Simulation summary

GGA-PBEsol predicts that RuMo4Ni (P3m1) has a D(E) averaged from about 0.2 eV below to about 0.2 eV above E_F of 0.961 states/eV per atom.